First-principles data

HSE06, on r²SCAN+rVV10's cells gives Cs4CaCdSe4 (I222) a slope of the HSE06 band gap with pressure of 157 meV per GPa and a HSE06 gap's slope with the logarithm of the volume of -3.22 eV.